Simulation summary

crystal & space group & method & theoretical E$_{gap}$ [eV] \\
\hline
CdIn2SnAs4 & I-42m & r²SCAN+rVV10 & 0.00 \\